Calculated properties

formula, symmetry, case, expt., functional, remark, γ_surf [J m⁻²]
(001) orthorhombic AgMg₂Sr surface, #63, 12.6 Å slab, -, PET-OMAD-S (machine-learned potential), -, 0.73
(010) orthorhombic In₂Pd surface, #70, 4.9 Å slab, -, BEEF-vdW, doubtful: it includes the strain energy of another functional's geometry, 0.70
(100) monoclinic Al₄CuPt surface, #12, 6.7 Å slab, -, HSEsol, doubtful: it includes the strain energy of another functional's geometry, 1.44
(110) monoclinic AuNiSn₃ surface, #14, 9.2 Å slab, -, SevenNet-0 (machine-learned potential), -, 0.30
(101̄0) hexagonal InPd₃ surface, #194, 9.8 Å slab, -, MACE-MPA-0 (machine-learned potential), -, 1.15
(100) NiAs-type IrSn surface, -, 10.0 Å slab, -, GGA-PBEsol, -, 1.66
(112̄0) rhombohedral B₂Ga₃NP₄ surface, #160, 5.2 Å slab, -, WC, doubtful: it includes the strain energy of another functional's geometry, 1.01
(111) body-centered cubic V surface, -, 7.7 Å slab, "V (bcc, Im-3m): mean surface energy 2.5 J/m²", GGA-PBEsol, -, 2.98
(010) orthorhombic Al₂Ru₃Ti surface, #65, 19.0 Å slab, -, r²SCAN, -, 2.34
(101̄0) hexagonal GaHf₆P₂ surface, #189, 18.5 Å slab, -, HISS, doubtful: it includes the strain energy of another functional's geometry, 1.96
(010) orthorhombic ordered Cd₀.₅Zn₀.₅O surface, #36, 12.6 Å slab, -, HSE06, -, 1.06
(001) monoclinic Ni₄Pt₅ surface, #12, 7.6 Å slab, -, r²SCAN, -, 2.13